Calculated properties

## otherwise H-covered Si(001)-2×1, reaction Cl* + H* → HCl(g) (recombinative desorption; both atoms leave one Si atom) with both atoms from the first of two neighbouring top atoms that aren't dimerised (SiH-Cl and SiH-H), 2.36 nm² cell
rev-vdW-DF2//r²SCAN+rVV10 results
remark: r2SCAN+rVV10 missed its lab check on barriers
activation energy E_a: 2.43 eV
reverse activation barrier measured from the adsorbed final state: 0.46 eV

## α-cristobalite SiO2(101), θ(F) = 4.9 nm⁻², ligand transfer F* + Hacac → acac* + HF, which hands acac to a top Si atom (originally bonded to 3 O and 1 F), 1.63 nm² cell
ωB97M-V//r²SCAN+rVV10 results
remark: r2SCAN+rVV10 missed its lab check on barriers
reaction barrier with respect to the adsorbed reactant: 1.23 eV
transition-state energy relative to the separated reactants: 0.67 eV
reverse reaction barrier with the products still adsorbed: 0.43 eV

## SiOCN (amorphous, 11 at% H, model formula Si40O40N18C10H14), reaction Si-O + HF → Si-F + H-O of one molecule with one Si-O bond, at the bond with the lowest transition state found
r²SCAN on r²SCAN+rVV10 geometries results
remark: barely checked against measurements; the glass is a bond-switching model; probably about 0.2 eV too low, to judge by coupled cluster on molecules
ΔE‡ relative to the molecule's lowest minimum beside the bond: 0.74 eV

## bare rutile TiO2(110), reaction HfCl4 → HfCl3* + Cl* (dissociative adsorption), 1.15 nm² cell
ωB97M-V//r²SCAN+rVV10 results
remark: r2SCAN+rVV10 missed its lab check on barriers; sensitive to the slab's thickness
activation energy with respect to the adsorbed reactant: 0.39 eV
transition-state energy relative to the separated reactants: -1.96 eV
barrier for the reverse reaction: 0.01 eV
effective energy barrier (largest climb from any state to any later state on the path): 0.39 eV

## fluorine-terminated m-HfO2(-111) with a F surface density of 18.3 nm⁻², ligand transfer F* + SiCl3(CH3) → Cl* + SiFCl2(CH3), which hands Cl to a top Hf atom (originally bonded to 5 F and 3 O), 1.31 nm² cell
ωB97M-V//r²SCAN+rVV10 results
remark: r2SCAN+rVV10 missed its lab check on barriers; the starting site has a lower form; the surface is metastable, as it has a lower form
reaction barrier with respect to the adsorbed reactant: 1.03 eV
transition-state energy relative to the separated reactants: 0.48 eV
reverse reaction barrier with the products still adsorbed: 0.86 eV

## Si0.5Ge0.5(100)-2×1 capped with one H per dimer atom, etch step (*Ge)2Ge(OH)2 + H2O(g) → (*Ge)Ge(OH)3 + *GeH (H2O breaking the Ge-Ge back bond; once the site has reacted with 1 H2O), 1.22 nm² cell
HSE06-D3(BJ)//r²SCAN+rVV10 results
remark: r2SCAN+rVV10 missed its lab check on barriers; one random arrangement of the alloy
reaction barrier with respect to the adsorbed reactant: 1.68 eV
transition-state energy relative to the separated reactants: 1.21 eV
reverse activation barrier, E_a,rev: 0.91 eV

## (0001) face of beta-Si3N4 carrying 6.0 NH2 and 6.0 NH groups per square nanometer, etch step (*N)2(*NH)Sn(NH2) + HF(g) + H2O(g) → (*N)2(*NH)SnF + H2O(g) + NH3(g) (HF replacing NH2, with H2O as the proton's relay; Sn in place of the reacting Si atom), 1.50 nm² cell
RPBE//r²SCAN+rVV10 results
remark: r2SCAN+rVV10 missed its lab check on barriers
activation barrier (from an intermediate): 0.33 eV
transition-state energy relative to the separated reactants: -0.37 eV
E_a,rev (from an intermediate): 0.48 eV
overall reaction barrier, taken as the greatest climb from any state to a later one on the energy profile including desorption: 0.45 eV

## non-crystalline Al2O3 with 7.2 surface OH groups per square nanometer, reaction O-H* + SiMe2Cl2 → O-SiMe2Cl* + HCl (SiMe2Cl2 = dichlorodimethylsilane), 1.11 nm² cell
ωB97M-V//r²SCAN+rVV10 results
remark: r2SCAN+rVV10 missed its lab check on barriers; one patch of a glass that a learned potential made; the slab has a lower form
energy barrier with respect to the adsorbed state: -0.01 eV
transition-state energy relative to the separated reactants: -0.95 eV